The band of the C-H stretch of CH3 bonded to N (the 3rd highest in wavenumber of 3 such; one mode per cell) at the reacting site after the step SiMe3(NMe2) → SiMe3* + NMe2* on bare monoclinic HfO2(-111) (1.3 nm² cell) was studied in rev-vdW-DF2 (remark: the product may have lower forms), where its mean length of the bonds involved in the stretch equals 1.127 Å.
The band of the symmetric Si-Cl stretch of Cl bonded to Si (mixed with the skeletal bend at SiH bonded to two Cl and O; one mode per cell) at the reacting site after the step O-H* + SiHCl3 → O-SiHCl2* + HCl on amorphous SiO2 with 4.1 OH per nm² (1.5 nm² cell) was studied in rev-vdW-DF2 (remark: one small patch, and a learned potential made the glass; the product may have lower forms), where its mean length of the bonds involved in the stretch equals 2.067 Å.
The band of the O-H stretch of hydrogen-bonded OH bonded to two Al (the higher in wavenumber of 2 such; one mode per cell) at the reacting site after the step O-H* + Hf(MeCp)2Me(OMe) → O-Hf(MeCp)2(OMe)* + CH4 on hydroxyl-terminated α-Al2O3(0001) (15.3 μ-OH/nm²) (1.4 nm² cell) was studied in rev-vdW-DF2 (remark: the product may have lower forms), where its mean length of the bonds involved in the stretch equals 0.976 Å.
The band of the antisymmetric Si-C stretch of CH3 bonded to Si (mixed with the rock of CH3 bonded to Si; one mode per cell) at the reacting site after the step Si-H* + SiMe3(NMe2) → Si-SiMe3* + HNMe2 on (110) face of silicon with one hydrogen atom chemisorbed on each outermost atom (1.3 nm² cell) was studied in r2SCAN+rVV10 (remark: the product may have lower forms), where its mean length of the bonds involved in the stretch equals 1.876 Å, its Cartesian interatomic force constant along the bond equals 13.8 eV/Å² and its contribution of the assigned motion to the band equals 49 %.
Within DFT-PBEsol, the band of the symmetric N-C stretch of CH3 bonded to N (mixed with the rock of CH3 bonded to N; one mode per cell) at the reacting site after the step Ge-H* + SiMe3(NMe2) → Ge-NMe2* + SiHMe3 on H–Ge(100)(2×1) with one Ge–H bond per dimer atom (1.3 nm² cell) (remark: the product may have lower forms) is found to have a mean length of the bonds involved in the stretch of 1.448 Å.
Within DFT-PBEsol, the band of the symmetric P-H stretch of PH2 bonded to P (one mode per cell) at the reacting site after the step PH3(g) + H* → PH2* + H2(g) (at a surface P atom; with one H on each dimer) on H-covered In0.5Ga0.5P(001)-2×2 (1.3 nm² cell) (remark: the product may have lower forms) is found to have a mean length of the bonds involved in the stretch of 1.435 Å.
Within rev-vdW-DF2, the band of the symmetric N-H stretch of NH2 bonded to two Mo (one mode per cell) at the reacting site after the step NH3 → NH2* + H* (NH3 dissociates at a bond to H) on adsorbate-free Mo(110) (1.1 nm² cell) (remark: the product may have lower forms) is found to have a mean length of the bonds involved in the stretch of 1.026 Å.
The band of the Si-H stretch of SiH bonded to three C (4 modes per cell) at the reacting site before the step Si-H* + SiMe3(NMe2) → Si-SiMe3* + HNMe2 on 4H-SiC(0001) surface with each topmost Si atom terminated by one H (1.0 nm² cell) was studied in rev-vdW-DF2, where its mean length of the bonds involved in the stretch equals 1.502 Å.
Within rev-vdW-DF2, the band of the antisymmetric N-H stretch of weakly hydrogen-bonded NH2 bonded to Si (5 modes per cell) at the reacting site before the step Mo(CO)6 → Mo(CO)5* + CO on β-Si3N4(0001) with 6.0 NH2 and 6.0 NH per nm² (1.5 nm² cell) is found to have a mean length of the bonds involved in the stretch of 1.021 Å.
Within DFT-PBEsol, the band of the O-H stretch of OH bonded to three Zn (6 modes per cell) on hydroxylated wurtzite ZnO(0001) surface at a bridging OH coverage of 5.6 nm⁻² (1.1 nm² cell) (remark: the slab has an unscreened polarization field) is found to have a mean length of the bonds involved in the stretch of 0.972 Å.
The band of the O-H stretch of OH bonded to three Mg (12 modes per cell) on hydroxylated MgO(111), with 13.1 bridging OH per nm² (0.9 nm² cell) was studied in rev-vdW-DF2, where its mean length of the bonds involved in the stretch equals 0.964 Å.
Within r2SCAN+rVV10, the band of the Al-N stretch of NH2 bonded to Al (mixed with the motion of the slab's own bonds; one mode per cell) at the reacting site after the step N-H* + Hf(NMe2)4 → N-Hf(NMe2)3* + HNMe2 on NH2/H-terminated AlN(10-10) (one NH2 on each surface Al, one H on each surface N) (0.9 nm² cell) (remark: the product may have lower forms) is found to have a mean length of the bonds involved in the stretch of 1.828 Å.
Within DFT-PBEsol, the band of the antisymmetric Hf-Cl stretch of Cl bonded to Hf (2 modes per cell) at the reacting site after the step Si-H* + HfCl4 → Si-HfCl3* + HCl on hydrogen-covered (100) face of Si0.5Ge0.5 (2×1 phase, one H bound to each dimer atom) (1.2 nm² cell) (remark: one random arrangement of the alloy; the product may have lower forms) is found to have a mean length of the bonds involved in the stretch of 2.298 Å.
The band of the symmetric Ti-O stretch of O bonded to three Ti (the highest in wavenumber of 3 such; one mode per cell) on TiN(111), with a full layer of O in the places of the next N (0.9 nm² cell) was studied in r2SCAN+rVV10 (remark: an idealized termination), where its mean length of the bonds involved in the stretch equals 1.957 Å and its Cartesian interatomic force constant along the bond equals 3.6 eV/Å².